[r2SCAN] Mg/Hf co-substituted AlN in the layered hexagonal phase, kept flat, with cation-site fractions of 16.7% and 16.7%, respectively, in-plane lattice fixed to that of wurtzite (0001) at 0% biaxial strain, one Al32Mg8Hf8N48 special quasirandom structure (remark: not checked against measurements): energy relative to the wurtzite film = 262.9 meV per formula unit
[LDA] Zn/Hf co-substituted AlN in the layered hexagonal phase, kept flat, with cation-site fractions of 16.7% and 16.7%, respectively, in-plane lattice fixed to that of wurtzite (0001) at -1% biaxial strain, one Al32Zn8Hf8N48 special quasirandom structure (remark: not checked against measurements): energy relative to the wurtzite film = 358.1 meV per formula unit